Simulation summary

(0 1 0) TaAlZnO5 surface (space group Cc); r²SCAN; E_surf 1.59 J/m2
Y3BiO3 (space group C2/m); GGA-PBEsol; D_calc 6.76 g/cc; signed distance to the hull of all other phases (positive above) 18 meV/atom
Ge2NbN2 (space group P6_3/mmc); r²SCAN; enthalpy of formation -0.03 eV atom⁻¹
InFeZn2O5 (space group P6_3/mmc); HSE; max. atomic moment 3.85 μB; saturation magnetization 0.00 T; energy of the lowest non-ferromagnetic order relative to the ferromagnetic state -195 meV per magnetic atom
NiLi2O3 (space group C2/c); r2SCAN+U; magnetization M 0.00 μB per atom
NaGaSe2 (space group I4/mcm); r2SCAN+rVV10; mean atomic volume 22.6 Å3/atom
VZrSi (space group P4/nmm); GGA-PBEsol; shear elastic modulus 57 GPa; Young's modulus E 152 GPa
IrSrO4 (space group C2/c); r²SCAN; shear elastic modulus 30 GPa; Young's modulus E 78 GPa
(0 1 0) ordered Sb2Te0.5Se2.5 surface (space group P2_1/c); r2SCAN+rVV10; E_surf 0.20 J/m2
Co5Ni3Pt7 (space group I4mm); r²SCAN; magnetization M 1.03 μB per atom
chalcopyrite AlCuS2, nickel incorporated on the copper sublattice; r2SCAN, against HSE06's band edges; donor ionization energy 2.27 eV; acceptor level above the VBM 2.29 eV; deepest defect level measured from the nearest band edge 0.89 eV; acceptor-related emission peak energy 2.08 eV; classical barrier for nonradiative carrier capture 5.85 eV
(0 0 1) tetragonal TiMg2O4 surface; GGA-PBEsol; E_surf 1.10 J/m2
ZnP2Cl (space group P2_1/c); r²SCAN; magnetization M 0.00 μB per atom
Ti6Zr2N7 (space group Fm-3m); r²SCAN; magnetization M 0.00 μB per atom
(1 1 0) ordered MgTe0.2Se0.8 surface (space group I4/mmm); r²SCAN; E_surf 0.34 J/m2
CaIn2O4 (space group Fd-3m); DD-RSH-CAM with spin-orbit coupling; calculated energy band gap 4.94 eV [lab value: CaIn2O4 (Pnma): band gap = 3.2 eV (powder, approximate, RuO2-loaded photocatalyst)]
BPS4 (space group P2_1); r2SCAN+rVV10; enthalpy of formation -0.37 eV atom⁻¹
Sr4CsN8 (space group Fmmm); r2SCAN+rVV10; Wulff-averaged surface energy 0.34 J/m2; Wulff area ratio A_{hkl}/A_total for the dominant form 53 %; flatness of the equilibrium crystal shape 1.97; degree of elongation of the equilibrium particle shape 1.4; E_form (5 nm NP) -0.560 eV atom⁻¹
Zn14CdMnGe16As24P8 (space group P1); r²SCAN; D_calc 5.05 g/cc; signed distance to the hull of all other phases (positive above) 13 meV/atom; cohesive energy (E_coh) 3.09 eV atom⁻¹; Fermi-level density of states 0.00 per eV per atom
(1 0 0) ordered GaAs0.25P0.75 surface (space group P-43m); r²SCAN; E_surf 1.16 J/m2
Ti2PbK2O6 (space group I4/mmm); r2SCAN+rVV10; D_calc 4.96 g/cc; signed distance to the hull of all other phases (positive above) 43 meV/atom; cohesive energy (E_coh) 5.51 eV atom⁻¹
Sn2InCuPt2Ti3 (space group Imm2); r²SCAN; shear elastic modulus 61 GPa; Young's modulus E 158 GPa
CaBaNI (space group R3m); DD-r2SCANH with spin-orbit coupling; calculated energy band gap 3.14 eV
Y5Ta2O12 (space group C2/m); r2SCAN+rVV10; enthalpy of formation -3.68 eV atom⁻¹